Calculated properties

SrInF₅ (C2/c, No. 15) was studied in HSE06 hybrid DFT, where its theoretical energy gap equals 6.93 eV.
Within r2SCAN meta-GGA, YSb₁₅O₂₄ (Pm, No. 6) (remark: or more) is found to have an effective electron mass m_n* in the direction of largest mass of 50 mₑ.
Within r2SCAN meta-GGA, SrSbO₃ (P2₁/c, No. 14) is found to have a cell volume per atom of 14.3 Å^3/atom.
Zr₃Sn₄Sb₂ (C2, No. 5) was studied in r2SCAN meta-GGA, where its heat of formation equals -0.49 eV per atom.
Within r2SCAN meta-GGA, HfNbSi (P4/nmm, No. 129) is found to have a bulk elastic modulus of 166 GPa.
Within HSEsol, barium digermanate (Cmce, No. 64) is found to have a magnetic moment of 0.00 Bohr magnetons per atom.
Within HSE06 hybrid DFT, Rh₂WO₆ (P4₂/mnm, No. 136) is found to have a theoretical energy gap of 1.22 eV.
Within r2SCAN+rVV10, CsAuTe (Pmma) is found to have a heat of formation of -0.80 eV per atom.
Within DFT (PBEsol), the (0001) alpha-ditantalum carbide surface is found to have a surface formation energy of 3.12 J/m^2.
the (110) CsCl-type ruthenium monosilicide surface (Pm-3m, No. 221) was studied in r2SCAN meta-GGA, where its work function φ equals 4.97 eV.
Within r2SCAN+rVV10, MgHg₂₄Cd₁₂Se₃₆ (P1, No. 1) (no spin) is found to have a heat of formation of -0.40 eV per atom.
GaMoO₃ (P2₁/m, No. 11) was studied in r2SCAN+U+rVV10, where its crystallographic density D_x equals 5.67 g cm⁻³ and its E_compound − E_competing phases equals 92 meV/atom.
Within the study of a defect in HSE06 (with r2SCAN+rVV10's lattice and size correction), the Sb_Ge defect in Ge₃F₈ (P2₁/c, No. 14) is found to have a donor ionisation energy E_C − E_D calculated with HSE06 of 3.20 eV, a HSE06 defect acceptor level above the VBM of 2.74 eV and an ionisation energy of the defect's deepest level with respect to the nearer band edge (HSE06) of 2.74 eV.
Within r2SCAN+rVV10, LaCu₂Ga₂ (I4/mmm, No. 139) is found to have a modulus of rigidity of 34 GPa and a tensile modulus of 92 GPa.
Within r2SCAN meta-GGA, indium titanate (Pnma, No. 62) is found to have a modulus of rigidity of 81 GPa and a tensile modulus of 213 GPa.
Cs₃IO₅ (P4/nmm, No. 129) was studied in r2SCAN meta-GGA, where its heat of formation equals -1.23 eV per atom.
Within r2SCAN meta-GGA, the neutral V_O defect in Ca₂HfO₄ (Pbca, No. 61) (O-rich) is found to have a formation energy E_f of 6.96 eV.
Within r2SCAN meta-GGA, the Pᵢ defect in L12 hafnium trialuminide (Pm-3m, No. 221) is found to have a volume occupied by a single inserted P atom of 17.0 Å³ and a difference in total cell magnetic moment (with minus without one interstitial P atom) of 0.00 Bohr magnetons.
Within r2SCAN meta-GGA, ScAuIn (P-62c, No. 190) is found to have a heat of formation of -0.75 eV per atom.
Within the study of doping limits (r2SCAN, against HSE06's band edges), tungstia (P2₁/c, No. 14) is found to have an n-type Fermi-level pinning position below the conduction band edge of -0.84 eV and a p-type doping limit above the VBM of 1.55 eV.
Within r2SCAN meta-GGA, the (10-13) D019 WIr₃ surface is found to have a surface formation energy of 3.17 J/m^2.
Within HSE06 hybrid DFT, Ga4SiC4 (P63mc) is found to have a theoretical smallest valence-to-conduction band separation at the same k-point of 2.78 eV and a theoretical band gap in the presence of spin-orbit coupling of 1.67 eV.
CoAu₂O₅ (P-1, No. 2) was studied in r2SCAN meta-GGA, where its modulus of rigidity equals 18 GPa and its tensile modulus equals 49 GPa.
Within r2SCAN+rVV10, GeIrSe (P2₁, No. 4) is found to have a magnetic moment of 0.00 Bohr magnetons per atom.